Calculated properties

compound & symmetry & case & theory & remark & result \\
\hline
(110)-oriented silicon with hydrogen surface termination outside the reaction site & - & band of the Si-H stretch of SiH bonded to three Si (one mode per cell) at the reacting site after the step SiH4(g) → SiH3* + H* (at two bonded surface atoms (bare Si and bare Si)), slab model with a cell area of 1.3 nm² & rev-vdW-DF2 & the product may have lower forms & ω_harm 2064 cm^-1 \\
α-aluminium oxide & R-3c & N replacing O neighboring an Al monovacancy, charge +4, C1 symmetry, local vibrational mode: the 3rd highest of 3, mainly a stretch of O-N & PBEsol at r2SCAN's lattice & its lab check passed, but had no case like this & harmonic vibrational wavenumber 917 cm^-1 \\
amorphous SiO2 with 4.1 OH per nm² & - & gain peak (mostly the rock of CH3 bonded to N; the higher in wavenumber of 2 such) in the infrared difference spectrum (after less before, reacting groups only, field normal to the surface, 20 cm-1 line width) of the step O-H* + SiMe2(NMe2)2 → O-SiMe(NMe2)2* + CH4, 1.5 nm² cell & r2SCAN+rVV10 & such values missed their lab check in r2SCAN+rVV10; one small patch, and a learned potential made the glass; the product may have lower forms & ω_harm 1271 cm^-1 \\
monoclinic hafnium dioxide & - & Si replacing Hf neighboring interstitial O, charge -2, at a 3-fold site of O, C1 symmetry, local vibrational mode: the 2nd highest of 3 & DFT-r2SCAN & its lab check passed, but had no case like this & harmonic vibrational wavenumber 901 cm^-1; harmonic LVM frequency ω with ³⁰Si instead of ²⁸Si as the defect Si atom 892 cm^-1 \\
β-Si3N4(0001) surface terminated with 6.0 NH2 and 6.0 NH per nm² & - & band of the rock of NH2 bonded to Si (3 modes per cell) at the reacting site after the step N-H* + Hf(MeCp)2Me(OMe) → N-Hf(MeCp)2(OMe)* + CH4, slab model with a cell area of 1.5 nm² & rev-vdW-DF2 & such values missed their lab check in r2SCAN+rVV10; the product may have lower forms & intensity-weighted mean harmonic frequency 882 cm^-1 \\
HfZrO4 & Pc & Si on Hf's site, polar orthorhombic phase, Hf and Zr in alternate (001) planes, charge 0, C1 symmetry, local vibrational mode: the 2nd highest of 3 & HSE06 at r2SCAN's lattice & its lab check passed, but had no case like this; the structure may be metastable in r2SCAN & harmonic vibrational wavenumber 939 cm^-1 \\
4H-SiC & P63mc & vacancy of Si next to interstitial H, 4H polytype, charge -3, Cs symmetry, local vibrational mode: the highest of 3 found about its light atoms, mainly a stretch of C-H & RPBE at r2SCAN's lattice & further local modes may be missing & harmonic vibrational wavenumber 2889 cm^-1 \\
monoclinic zirconium oxide & P21/c & N at an interstitial site, charge +2, C1 symmetry, local vibrational mode: the 2nd highest of 2, an asymmetric O-N-O stretch & HSE06 at r2SCAN's lattice & its lab check passed, but had no case like this & harmonic vibrational wavenumber 1029 cm^-1 \\